Calculated properties

Li$_4$PH [C2/c] by PBEsol → a-axis lattice constant 7.511 angstrom, b-axis length 12.14 angstrom, c-axis lattice parameter 5.310 angstrom
Cr$_2$Se$_2$Te [R3m], atomically thin sheet, 1L nanosheet by LDA → maximum local spin moment 3.007 μB